Calculated properties

- second transition state in the aqueous oxidation of the Si-H bond of Si(SiH3)F2-H (a cluster model of silicon) by H2O2 with F⁻, 3 further explicit waters, etchant at 1 mol/L, its parts already together, multistep oxidation; at this point: Si-F forms, H-O forms, Si-H breaks, O-O breaks and H transfer: ωB97M-V/SMD//B3LYP-D4 Si–H(leaving group) Wiberg bond index 0.54, intrinsic atomic orbital (IAO) charge on the Si center 1.43 e, IAO charge on the leaving H -0.18 e
- the second transition state in the aqueous cleavage of the Si-H bond of SiH(SiH3)F-H (a cluster model of silicon) by water, 3 further explicit waters, in pure water, associative path; at this point: Si-H breaks and H transfer: ωB97M-V/SMD//B3LYP-D4 Si–H(leaving group) Wiberg bond index 0.37, intrinsic atomic orbital (IAO) charge on the Si center 1.15 e, IAO charge on the leaving H -0.28 e